[DFT (LDA)] SnPbSeTe [C2] (remark: doubtful: it includes the strain energy of another functional's geometry): mixing energy relative to Pb2SeTe and Sn2SeTe in the Pmm2 structure = 4.281 meV per atom
[r2SCAN+rVV10+SOC] Sn3PbSe2Te2 [Fmm2]: mixing energy relative to Pb2SeTe and Sn2SeTe in the Pmm2 structure = 2.142 meV per atom